First-principles data

La3Ni4 (Cmcm) by DFT-r2SCAN => states at the Fermi level 0.70 per eV per atom
Sr3In2N4 (C2/c) by DFT-r2SCAN => mean Bader basin volume (Sr) 17.8 Å³, mean Bader basin volume (In) 16.2 Å³, mean Bader basin volume (N) 18.6 Å³